MACE-MPA-0 (machine-learned potential) gives CrMnB8 (space group C2/m, No. 12) (under biaxial strain of +0.5% in the (001) plane) a strain energy of 0.654 meV atom⁻¹ and an average of the two in-plane principal stresses (tension taken as positive) of 2.751 GPa.
DFT (PBE) predicts that In3AsSb2 (space group Imm2, No. 44) (-1.5% axial strain in the [100] direction) has a strain energy of 1.393 meV atom⁻¹ and a uniaxial stress (tension positive) of -0.876 GPa.
DFT (PBE) gives Ge2Sb2Te5 (space group Cm, No. 8) (+1.5% axial strain in the [001] direction) a strain energy of 1.119 meV atom⁻¹ and a uniaxial stress (tension positive) of 0.731 GPa.
DFT (r2SCAN) gives ordered Ge0.375Si0.625 (space group Amm2, No. 38) (biaxially strained by +4.5% in the (001) plane, cell otherwise fixed) a strain energy of 49.66 meV atom⁻¹ and an average of the two in-plane principal stresses (tension taken as positive) of 7.720 GPa.
SevenNet-0 (machine-learned potential) predicts that PtPdGeSi (space group Pmn21, No. 31) (+1% axial strain in the [001] direction) has a strain energy of 0.235 meV atom⁻¹ and a uniaxial stress (tension positive) of 0.510 GPa.
DFT (PBE) gives HfTaNbZrO8 (space group Cmm2, No. 35) (+2% axial strain in the [100] direction) a strain energy of 5.164 meV atom⁻¹ and a uniaxial stress (tension positive) of 6.792 GPa.
PET-OMat-S (machine-learned potential) predicts that KMnP (space group P4/nmm, No. 129) (under biaxial strain of +1.5% in the (001) plane) (remark: not the ground state) has a strain energy of 1.690 meV atom⁻¹ and an average of the two in-plane principal stresses (tension taken as positive) of 0.598 GPa.
MACE-MPA-0 (machine-learned potential) gives WSiC2 (space group I-42d, No. 122) (under biaxial strain of +1% in the (001) plane) a strain energy of 1.643 meV atom⁻¹ and an average of the two in-plane principal stresses (tension taken as positive) of 2.260 GPa.
DFT (PBE) gives NaInS2 (space group R-3m, No. 166) (biaxially strained by +2.4% in the (0001) plane, cell otherwise fixed) a strain energy of 8.973 meV atom⁻¹ and an average of the two in-plane principal stresses (tension taken as positive) of 2.885 GPa.
PET-OMat-S (machine-learned potential) predicts that a sheet of ZrTiTe4 (-1.2% biaxial strain in its plane) has a strain energy of 2.106 meV atom⁻¹ and an avg. in-plane σ2D (tension > 0) of -0.667 N/m.
DFT (PBE) gives RhCo2 (space group P-6m2, No. 187) ([0001] axis strained by +2%, remaining dimensions unchanged) (remark: doubtful) a strain energy of 5.394 meV atom⁻¹.
DFT (PBEsol) predicts that Sr2GaTaO6 (space group Fm-3m, No. 225) (biaxially strained by +3% in the (110) plane, cell otherwise fixed) has a strain energy of 25.63 meV atom⁻¹ and an average of the two in-plane principal stresses (tension taken as positive) of 10.71 GPa.